Relaxed structures from a DFT study of these cases:
- H2O adsorbed on a full inhibitor layer of ethanol (bound by EtOH → C2H5O* + H*; 5.1 per nm²) on bare C54-TiSi2(001)
- the reaction C2H5O* + H2O → EtOH + OH* at a full inhibitor layer of ethanol (bound by EtOH → C2H5O* + H*; 5.1 per nm²) on bare C54-TiSi2(001)

They can include metastable forms and reference structures, such as a clean host or a free molecule. Learned potentials proposed many of the starting structures, and made any amorphous part.

A slab (C16H50O9Si64Ti32), relaxed in r2SCAN+rVV10 with the first 48 atoms held:
171
Lattice="12.5473 0 0 -1.763 12.492 0 0 0 27.5" pbc="T T F"
Si 4.962 0.254 6
Ti 2.242 0.781 6
Si 12.07 1.307 6
Si 9.447 1.816 6
Ti 6.727 2.342 6
Si 4.008 2.869 6
Si 1.384 3.377 6
Ti 11.212 3.904 6
Si 8.493 4.43 6
Si 5.869 4.939 6
Ti 3.15 5.465 6
Si 0.43 5.992 6
Si 10.354 6.5 6
Ti 7.634 7.027 6
Si 4.915 7.553 6
Si 2.292 8.062 6
Ti -0.428 8.588 6
Si 9.4 9.115 6
Si 6.776 9.623 6
Ti 4.057 10.15 6
Si 1.338 10.676 6
Si -1.286 11.184 6
Ti 8.542 11.711 6
Si 5.822 12.238 6
Ti 0 0 8.127
Si 9.828 0.527 8.127
Si 7.204 1.035 8.127
Ti 4.485 1.562 8.127
Si 1.765 2.088 8.127
Si 11.689 2.596 8.127
Ti 8.97 3.123 8.127
Si 6.25 3.65 8.127
Si 3.627 4.158 8.127
Ti 0.907 4.684 8.127
Si 10.735 5.211 8.127
Si 8.112 5.719 8.127
Ti 5.392 6.246 8.127
Si 2.673 6.773 8.127
Si 0.049 7.281 8.127
Ti 9.877 7.808 8.127
Si 7.158 8.334 8.127
Si 4.534 8.842 8.127
Ti 1.815 9.369 8.127
Si -0.905 9.896 8.127
Si 9.019 10.404 8.127
Ti 6.299 10.931 8.127
Si 3.58 11.457 8.127
Si 0.956 11.965 8.127
Ti 6.278 0.005 10.232
Si 0.928 1.059 10.23
Si 0.917 8.296 10.244
Si 7.221 11.966 10.243
Si 3.588 0.523 10.327
Ti 10.739 1.586 10.284
Si 8.008 2.057 10.26
Si 5.385 2.615 10.275
Si -0.035 3.652 10.262
Si 9.934 4.192 10.258
Ti 7.178 4.659 10.33
Si 4.444 5.209 10.274
Si 1.85 5.707 10.278
Ti 11.643 6.28 10.334
Si 8.905 6.773 10.273
Si 6.323 7.294 10.269
Ti 3.616 7.778 10.324
Si 10.818 8.875 10.291
Ti 8.107 9.341 10.327
Si 5.404 9.88 10.255
Si 2.726 10.4 10.256
Ti 0.034 10.951 10.281
Si 9.862 11.455 10.257
Ti 2.678 3.137 10.352
Si 11.257 0.207 12.27
Si 5.978 1.383 12.302
Si -0.355 4.842 12.31
Si 6.677 6.136 12.319
Si 3.053 9.19 12.3
Si 0.447 9.462 12.269
Si 7.576 10.764 12.285
Si 4.978 11.12 12.275
Si 2.961 1.745 12.432
Si 10.26 2.922 12.436
Si -0.421 12.301 12.374
Si 7.686 3.301 12.479
Si 2.274 4.514 12.531
Si 4.051 6.417 12.517
Si 11.11 7.625 12.539
Ti 5.771 8.652 12.543
Ti 10.464 10.263 12.53
Ti 8.536 0.706 12.592
Ti 0.377 2.292 12.572
Ti 5.004 3.962 12.58
Ti 9.419 5.457 12.562
Ti 1.349 7.029 12.595
Si 8.617 7.986 12.569
Ti 2.332 11.676 12.603
H 5.185 0.726 13.449
H -0.791 11.383 13.612
H 3.465 2.1 13.796
H 10.309 2.542 13.898
H 7.614 3.578 13.959
H 2.294 4.148 13.989
H 4.022 6.895 13.954
H 11.352 7.299 13.994
O 9.471 5.321 14.345
O 8.41 8.283 14.27
O 8.416 0.721 14.388
O 0.41 2.329 14.379
O 5.087 4.08 14.376
O 1.341 7.145 14.391
O 5.816 8.803 14.399
O 1.992 11.543 14.376
H 7.466 8.423 14.522
H 9.314 9.369 14.621
O 10.02 10.12 14.555
H 4.254 9.87 15.188
H 8.789 11.654 15.202
H 5.734 5.772 15.313
H 6.223 1.893 15.418
H -0.104 4.012 15.397
H 0.297 8.537 15.444
H 10.528 11.922 15.357
H 2.081 0.814 15.504
C 5.245 9.497 15.481
C 9.737 11.179 15.485
C 0.336 3.023 15.587
C 5.393 4.755 15.559
C 1.029 7.733 15.615
H 0.56 10.821 15.629
H 6.162 0.153 15.732
C 8.155 0.983 15.73
C 9.402 4.944 15.68
H 5.867 10.377 15.705
C 1.445 11.476 15.655
H 8.698 4.1 15.761
C 6.665 1.084 16.004
H 8.659 1.919 16.008
H 1.356 3.195 15.96
H 10.387 4.577 15.998
H 3.37 5.34 15.979
H 1.939 8.196 16.026
H 6.231 4.238 16.05
C 2.824 0.361 16.164
H 3.697 1.016 16.193
H 11.069 2.042 16.207
H -0.454 6.284 16.171
H 8.6 0.181 16.34
H 7.954 6.424 16.277
H 2.177 11.006 16.327
C 4.185 4.806 16.473
H 9.63 6.937 16.474
H 4.51 7.727 16.452
C 12.062 2.258 16.608
C 8.95 6.089 16.567
C 0.458 6.716 16.585
H 3.842 3.796 16.709
C 5.133 8.59 16.691
H 1.173 5.912 16.77
H -0.001 1.314 16.864
C 9.694 10.641 16.896
H 6.117 8.23 16.999
H 8.913 9.883 17.002
H 6.49 1.284 17.065
H 2.405 0.287 17.171
H 10.65 10.191 17.169
H 4.433 5.318 17.406
H 11.95 2.846 17.523
H 0.215 7.195 17.537
H 4.683 9.123 17.532
H 8.927 5.763 17.61
H 9.476 11.45 17.596

A slab (C16H50O9Si64Ti32), relaxed in r2SCAN+rVV10 with the first 48 atoms held:
171
Lattice="12.5473 0 0 -1.763 12.492 0 0 0 27.5" pbc="T T F"
Si 4.962 0.254 6
Ti 2.242 0.781 6
Si 12.07 1.307 6
Si 9.447 1.816 6
Ti 6.727 2.342 6
Si 4.008 2.869 6
Si 1.384 3.377 6
Ti 11.212 3.904 6
Si 8.493 4.43 6
Si 5.869 4.939 6
Ti 3.15 5.465 6
Si 0.43 5.992 6
Si 10.354 6.5 6
Ti 7.634 7.027 6
Si 4.915 7.553 6
Si 2.292 8.062 6
Ti -0.428 8.588 6
Si 9.4 9.115 6
Si 6.776 9.623 6
Ti 4.057 10.15 6
Si 1.338 10.676 6
Si -1.286 11.184 6
Ti 8.542 11.711 6
Si 5.822 12.238 6
Ti 0 0 8.127
Si 9.828 0.527 8.127
Si 7.204 1.035 8.127
Ti 4.485 1.562 8.127
Si 1.765 2.088 8.127
Si 11.689 2.596 8.127
Ti 8.97 3.123 8.127
Si 6.25 3.65 8.127
Si 3.627 4.158 8.127
Ti 0.907 4.684 8.127
Si 10.735 5.211 8.127
Si 8.112 5.719 8.127
Ti 5.392 6.246 8.127
Si 2.673 6.773 8.127
Si 0.049 7.281 8.127
Ti 9.877 7.808 8.127
Si 7.158 8.334 8.127
Si 4.534 8.842 8.127
Ti 1.815 9.369 8.127
Si -0.905 9.896 8.127
Si 9.019 10.404 8.127
Ti 6.299 10.931 8.127
Si 3.58 11.457 8.127
Si 0.956 11.965 8.127
Ti 6.29 0.001 10.236
Ti 8.096 9.361 10.233
Si 7.219 11.979 10.245
Si 3.604 0.511 10.3
Si 0.943 1.036 10.283
Ti 10.756 1.582 10.323
Si 8.009 2.063 10.262
Si 5.373 2.618 10.28
Ti 2.684 3.133 10.263
Si -0.023 3.65 10.272
Si 9.931 4.185 10.264
Ti 7.174 4.661 10.333
Si 4.458 5.206 10.288
Si 1.824 5.726 10.251
Ti 11.646 6.288 10.303
Si 8.927 6.765 10.26
Si 6.307 7.285 10.265
Ti 3.595 7.787 10.35
Si 0.865 8.361 10.27
Si 10.802 8.865 10.268
Si 5.399 9.868 10.268
Si 2.739 10.405 10.266
Si 9.862 11.449 10.25
Ti 0.027 10.939 10.431
Si 11.339 0.155 12.293
Si 6.013 1.388 12.304
Si 2.999 1.742 12.322
Si -0.431 4.879 12.298
Si 6.634 6.122 12.321
Si 8.605 7.985 12.307
Si 2.988 9.204 12.32
Si 7.586 10.744 12.275
Si 5.01 11.105 12.287
Si 2.261 4.486 12.379
Si 10.268 2.958 12.47
Si 7.671 3.297 12.493
Ti 1.349 6.986 12.549
Si 11.193 7.624 12.497
Si 0.413 9.461 12.515
Ti 10.199 10.126 12.54
Ti 8.567 0.717 12.576
Ti 0.484 2.4 12.638
Ti 4.906 3.904 12.614
Ti 9.399 5.489 12.561
Si 4.078 6.445 12.552
Ti 5.883 8.647 12.592
Ti 2.434 11.755 12.636
Si -0.45 12.314 12.613
H 3.826 2.414 13.434
H 5.285 0.704 13.483
H 1.826 3.592 13.597
H 10.269 2.644 13.94
H 11.234 7.193 13.949
H 7.597 3.583 13.967
H 3.94 6.804 14.008
H -0.376 12.053 14.082
O 9.359 5.429 14.346
O 8.517 0.773 14.374
O 0.177 2.264 14.431
O 5.061 4.117 14.42
O 1.329 7.126 14.422
O 5.72 8.795 14.392
O 0.318 9.544 14.433
O 10.38 10.146 14.427
O 2.166 11.665 14.41
H -0.676 9.675 14.612
H 0.615 8.613 14.667
H 10.036 12.054 15.128
H 5.572 5.909 15.255
H 3.939 9.308 15.256
H 7.886 10.802 15.298
H 6.425 2.104 15.409
H 1.962 5.421 15.365
C 5.02 9.399 15.445
H 5.252 10.476 15.45
H 2.425 1.163 15.455
H 11.909 3.791 15.503
C 5.591 4.835 15.495
C 10.024 11.017 15.49
C 0.069 2.958 15.638
H 6.647 4.551 15.611
C 1.767 6.476 15.591
C 8.414 1.313 15.655
H 4.14 1.549 15.653
H 8.904 2.3 15.657
C 9.342 5.538 15.73
H 7.866 7.109 15.748
H 9.54 7.674 15.737
C 1.918 11.928 15.755
H 1.047 3.397 15.888
H 2.724 6.92 15.901
C 3.335 0.895 15.995
H 6.48 0.46 16.066
C 6.966 1.438 16.084
H 8.69 4.753 16.14
H 10.353 5.347 16.115
C 8.866 6.917 16.143
C 8.663 10.667 16.054
H 1.091 11.283 16.081
H 10.792 10.937 16.272
H 2.805 11.64 16.337
H 8.964 0.667 16.351
H -0.214 6.182 16.377
H 8.642 9.63 16.391
H 11.175 1.618 16.508
H 3.782 4.83 16.672
C 0.739 6.605 16.697
C 12.148 2.046 16.754
C 4.833 4.556 16.778
H 5.14 7.705 16.774
C 5.376 8.771 16.778
H 0.309 1.229 16.904
H 8.436 11.312 16.907
H 4.885 3.496 17.034
H 0.579 7.653 16.961
H 6.441 8.887 16.988
H 3.175 1.072 17.062
H 6.904 1.841 17.099
H 8.841 7.008 17.232
H 5.261 5.133 17.602
H 1.074 6.077 17.593
H 4.809 9.248 17.581
H 12.057 2.605 17.689

A slab (C16H48O8Si64Ti32), relaxed in r2SCAN+rVV10 with the first 48 atoms held:
168
Lattice="12.5473 0 0 -1.763 12.492 0 0 0 27.5" pbc="T T F"
Si 4.962 0.254 6
Ti 2.242 0.781 6
Si 12.07 1.307 6
Si 9.447 1.816 6
Ti 6.727 2.342 6
Si 4.008 2.869 6
Si 1.384 3.377 6
Ti 11.212 3.904 6
Si 8.493 4.43 6
Si 5.869 4.939 6
Ti 3.15 5.465 6
Si 0.43 5.992 6
Si 10.354 6.5 6
Ti 7.634 7.027 6
Si 4.915 7.553 6
Si 2.292 8.062 6
Ti -0.428 8.588 6
Si 9.4 9.115 6
Si 6.776 9.623 6
Ti 4.057 10.15 6
Si 1.338 10.676 6
Si -1.286 11.184 6
Ti 8.542 11.711 6
Si 5.822 12.238 6
Ti 0 0 8.127
Si 9.828 0.527 8.127
Si 7.204 1.035 8.127
Ti 4.485 1.562 8.127
Si 1.765 2.088 8.127
Si 11.689 2.596 8.127
Ti 8.97 3.123 8.127
Si 6.25 3.65 8.127
Si 3.627 4.158 8.127
Ti 0.907 4.684 8.127
Si 10.735 5.211 8.127
Si 8.112 5.719 8.127
Ti 5.392 6.246 8.127
Si 2.673 6.773 8.127
Si 0.049 7.281 8.127
Ti 9.877 7.808 8.127
Si 7.158 8.334 8.127
Si 4.534 8.842 8.127
Ti 1.815 9.369 8.127
Si -0.905 9.896 8.127
Si 9.019 10.404 8.127
Ti 6.299 10.931 8.127
Si 3.58 11.457 8.127
Si 0.956 11.965 8.127
Si 0.908 8.318 10.245
Ti 8.102 9.361 10.244
Si 9.85 11.449 10.247
Si 7.222 11.974 10.247
Ti 4.525 12.484 10.231
Si 3.6 0.521 10.316
Si 0.931 1.05 10.268
Ti 10.752 1.579 10.311
Si 8.005 2.056 10.261
Si 5.372 2.607 10.288
Ti 2.676 3.15 10.309
Si -0.041 3.651 10.26
Si 9.927 4.191 10.268
Ti 7.176 4.656 10.332
Si 4.451 5.208 10.287
Si 1.847 5.718 10.273
Ti 11.655 6.277 10.318
Si 8.932 6.755 10.259
Si 6.316 7.279 10.269
Ti 3.617 7.775 10.337
Si 10.796 8.871 10.281
Si 5.406 9.867 10.268
Si 2.731 10.402 10.264
Ti 0.025 10.964 10.339
Si 11.322 0.161 12.288
Si 6.009 1.355 12.312
Si 2.964 1.734 12.345
Si -0.379 4.844 12.302
Si 6.624 6.103 12.327
Si 8.605 7.969 12.307
Si 3.073 9.199 12.311
Si 0.406 9.454 12.289
Si 7.601 10.754 12.283
Si 5.012 11.112 12.286
Si 10.256 2.941 12.461
Si 7.687 3.296 12.485
Si 2.252 4.506 12.497
Si 11.167 7.598 12.524
Ti 8.563 0.706 12.589
Ti 0.399 2.321 12.609
Ti 4.933 3.89 12.616
Ti 9.399 5.474 12.581
Si 4.053 6.41 12.551
Ti 1.354 7.036 12.594
Ti 5.89 8.646 12.592
Ti 10.255 10.117 12.59
Ti 2.392 11.695 12.633
Si -0.441 12.294 12.563
H 5.253 0.672 13.473
H 3.793 2.324 13.486
H 10.307 2.6 13.93
H 2.219 4.034 13.931
H 7.572 3.568 13.959
H 3.967 6.825 13.996
H 11.244 7.267 13.986
H -0.41 11.895 14.006
O 8.515 0.727 14.383
O 0.305 2.28 14.403
O 5.066 4.08 14.408
O 9.376 5.365 14.376
O 1.293 7.047 14.383
O 5.76 8.826 14.389
O 10.252 10.05 14.381
O 2.108 11.561 14.409
H 4.251 9.959 15.172
H 11.129 0.473 15.329
H 2.415 1.092 15.416
H 5.616 5.783 15.383
H 6.416 1.994 15.453
H -0.688 5.665 15.488
H 8.016 9.181 15.53
C 5.204 9.506 15.482
H 8.278 4.219 15.637
C 5.245 4.771 15.607
C 8.327 1.034 15.728
C -0.184 2.195 15.705
C 9.055 4.997 15.679
C 0.875 7.123 15.71
C 10.114 9.621 15.699
C 1.677 11.712 15.725
H 6.32 0.266 15.819
H 11.527 2.902 15.807
H 3.196 5.382 15.806
H 0.197 7.983 15.814
H 10.429 8.57 15.758
H 5.878 10.327 15.766
H 0.19 0.086 15.948
H 4.097 1.267 15.93
H 7.743 6.678 15.95
H 0.754 11.126 15.858
C 11.906 0.787 16.031
H 8.878 1.959 15.954
H 0.858 4.992 16.021
C 3.189 0.678 16.066
C 6.854 1.191 16.05
C 0.18 5.84 16.127
H 8.376 10.822 16.091
H 6.019 4.257 16.195
H 9.939 4.55 16.156
C 8.679 9.776 16.162
H 8.768 0.234 16.338
H 1.751 7.317 16.344
H 4.309 7.755 16.35
H 10.794 10.207 16.333
H 0.604 2.519 16.399
C 3.946 4.842 16.387
H 2.436 11.282 16.395
C 8.565 6.189 16.477
H 3.567 3.837 16.589
H 9.366 6.916 16.613
C 4.982 8.561 16.646
H 11.501 0.742 17.045
H 5.927 8.121 16.973
H 2.862 0.773 17.105
H 6.714 1.422 17.11
H -0.152 5.902 17.167
H 8.568 9.445 17.198
H 4.099 5.358 17.338
H 8.212 5.87 17.461
H 4.537 9.096 17.49

A slab (C14H44O8Si64Ti32), relaxed in r2SCAN+rVV10 with the first 48 atoms held:
162
Lattice="12.5473 0 0 -1.763 12.492 0 0 0 27.5" pbc="T T F"
Si 4.962 0.254 6
Ti 2.242 0.781 6
Si 12.07 1.307 6
Si 9.447 1.816 6
Ti 6.727 2.342 6
Si 4.008 2.869 6
Si 1.384 3.377 6
Ti 11.212 3.904 6
Si 8.493 4.43 6
Si 5.869 4.939 6
Ti 3.15 5.465 6
Si 0.43 5.992 6
Si 10.354 6.5 6
Ti 7.634 7.027 6
Si 4.915 7.553 6
Si 2.292 8.062 6
Ti -0.428 8.588 6
Si 9.4 9.115 6
Si 6.776 9.623 6
Ti 4.057 10.15 6
Si 1.338 10.676 6
Si -1.286 11.184 6
Ti 8.542 11.711 6
Si 5.822 12.238 6
Ti 0 0 8.127
Si 9.828 0.527 8.127
Si 7.204 1.035 8.127
Ti 4.485 1.562 8.127
Si 1.765 2.088 8.127
Si 11.689 2.596 8.127
Ti 8.97 3.123 8.127
Si 6.25 3.65 8.127
Si 3.627 4.158 8.127
Ti 0.907 4.684 8.127
Si 10.735 5.211 8.127
Si 8.112 5.719 8.127
Ti 5.392 6.246 8.127
Si 2.673 6.773 8.127
Si 0.049 7.281 8.127
Ti 9.877 7.808 8.127
Si 7.158 8.334 8.127
Si 4.534 8.842 8.127
Ti 1.815 9.369 8.127
Si -0.905 9.896 8.127
Si 9.019 10.404 8.127
Ti 6.299 10.931 8.127
Si 3.58 11.457 8.127
Si 0.956 11.965 8.127
Ti 2.708 3.091 10.214
Si 0.905 8.333 10.249
Ti 8.091 9.371 10.229
Ti 4.529 12.487 10.241
Si 3.61 0.496 10.296
Si 0.932 1.044 10.272
Ti 10.757 1.598 10.339
Si 8.008 2.055 10.267
Si 5.39 2.608 10.282
Si -0.011 3.662 10.294
Si 9.936 4.19 10.274
Si 4.481 5.198 10.264
Si 1.797 5.697 10.29
Ti 11.638 6.274 10.341
Si 8.91 6.775 10.264
Si 6.282 7.302 10.265
Ti 3.586 7.799 10.311
Si 10.787 8.876 10.284
Si 5.395 9.869 10.274
Si 2.742 10.422 10.263
Si 9.843 11.46 10.25
Si 7.224 11.967 10.26
Ti 7.174 4.662 10.358
Ti 0.024 10.962 10.355
Si 2.46 4.413 12.247
Si 11.321 0.167 12.302
Si 6.004 1.368 12.315
Si 3.011 1.736 12.314
Si 6.637 6.156 12.323
Si 8.588 8.027 12.31
Si 3.052 9.214 12.313
Si 0.413 9.434 12.306
Si 7.585 10.717 12.3
Si 5.012 11.105 12.298
Si -0.604 4.872 12.398
Si 4.006 6.443 12.432
Si 10.25 2.94 12.542
Si 7.703 3.272 12.509
Ti 1.434 7.039 12.454
Si 11.149 7.646 12.521
Ti 8.563 0.696 12.599
Ti 0.468 2.359 12.623
Ti 4.946 3.927 12.615
Ti 9.342 5.492 12.579
Ti 5.823 8.614 12.602
Ti 10.246 10.141 12.591
Ti 2.409 11.725 12.637
Si -0.458 12.312 12.57
H 3.803 2.415 13.449
H 5.251 0.671 13.481
H 1.763 3.782 13.464
O 0.309 5.661 13.718
H 2.989 6.917 13.665
H 10.281 2.586 14.007
H 7.539 3.56 13.978
H 11.196 7.368 13.991
H -0.393 11.953 14.02
H 0.762 5.021 14.286
O 8.5 0.7 14.394
O 0.275 2.325 14.426
O 5.039 4.149 14.413
O 9.299 5.419 14.37
O 5.606 8.746 14.401
O 10.272 10.086 14.384
O 2.091 11.553 14.404
H 4.214 10.039 15.154
H 11.157 0.452 15.336
H 2.425 1.114 15.4
H 5.313 5.91 15.401
H 6.452 2.049 15.483
H 8.018 9.154 15.476
C 5.116 9.5 15.478
C 5.032 4.866 15.607
H 2.923 5.29 15.626
C 8.334 1.025 15.738
C -0.224 2.218 15.724
H 8.425 4.176 15.71
C 9.076 5.064 15.695
C 10.095 9.68 15.705
H 5.866 10.256 15.749
C 1.682 11.734 15.724
H 11.457 2.888 15.819
H 10.447 8.643 15.802
H 6.305 0.323 15.851
H 4.119 1.289 15.876
H 0.759 11.158 15.883
H 0.227 0.125 15.967
C 3.209 0.708 16.042
C 11.916 0.793 16.044
H 8.917 1.933 15.952
H 7.522 6.528 15.953
H 8.302 10.829 15.974
C 6.87 1.231 16.075
C 8.637 9.798 16.105
H 10.033 4.78 16.156
H 5.797 4.444 16.276
C 3.666 4.809 16.267
H 8.755 0.216 16.352
H 0.546 2.568 16.428
H 3.365 3.772 16.431
H 4.035 7.88 16.395
H 10.727 10.303 16.352
H 2.449 11.313 16.39
C 8.433 6.204 16.46
H 9.11 7.055 16.52
C 4.801 8.61 16.664
H 5.694 8.073 16.992
H 11.505 0.732 17.056
H 2.905 0.823 17.086
H 6.751 1.466 17.136
H 8.495 9.51 17.15
H 3.681 5.329 17.228
H 8.178 5.887 17.475
H 4.43 9.21 17.499
